{"formula": "zinc-blende GaBi", "sg": "F-43m", "case": "(110) surface, 6.8 Å film", "xc": "PBE+D3(BJ)", "remark": "doubtful: it includes the strain energy of another functional's geometry", "surface formation energy [J m⁻²]": 0.52}
{"formula": "PtPdMg2(0 1 0) surface", "sg": "C2/m", "case": "9.0 Å thick", "xc": "DFT (PBE)", "surface formation energy [J m⁻²]": 1.03}
{"formula": "B1 AgCl(0 0 1) surface", "case": "16.8 Å thick", "xc": "DFT (PBE)", "surface formation energy [J m⁻²]": 0.12}
{"formula": "Hg3S2Te(11-20) surface", "sg": "P3m1", "case": "6.6 Å thick", "xc": "PET-MAD-S 1.6 (machine-learned potential)", "surface formation energy [J m⁻²]": 0.20}
{"formula": "YSc4N5", "sg": "Immm", "case": "(010) surface, 6.9 Å film", "xc": "DFT (PBE)", "surface formation energy [J m⁻²]": 1.10}
{"formula": "MgHg2Te3", "sg": "I-4m2", "case": "(100) surface, 4.6 Å film", "xc": "DFT (PBE)", "remark": "doubtful: it includes the strain energy of another functional's geometry", "surface formation energy [J m⁻²]": 0.13}
{"formula": "MnCo2(0001) surface", "sg": "P-3m1", "case": "11.9 Å thick", "xc": "PET-OMat-S (machine-learned potential)", "surface formation energy [J m⁻²]": 2.16}
{"formula": "clinocervantite (SbO2)", "case": "(0 0 1) slab, 9.1 Å thick", "xc": "WC", "remark": "doubtful: it includes the strain energy of another functional's geometry", "surface formation energy [J m⁻²]": 1.47}
{"formula": "Cu2ClI", "sg": "Pmc21", "case": "(010) surface, 21.0 Å film", "xc": "DFT (PBE)", "surface formation energy [J m⁻²]": 0.04}
{"formula": "AlBN2", "sg": "R3m", "case": "(11-20) surface, 7.1 Å film", "xc": "SevenNet-0 (machine-learned potential)", "surface formation energy [J m⁻²]": 1.13}
{"formula": "In", "sg": "Fm-3m", "case": "(001) surface, 12.0 Å film", "experiment": "In (I4/mmm): mean surface energy = 0.63 J/m² (generally measured just below melting point)", "xc": "DFT (PBEsol)", "remark": "doubtful: it includes the strain energy of another functional's geometry", "surface formation energy [J m⁻²]": 0.47}
{"formula": "Zr3CN2(10-10) surface", "sg": "P-3m1", "case": "5.6 Å thick", "xc": "DFT (PBEsol)", "surface formation energy [J m⁻²]": 2.97}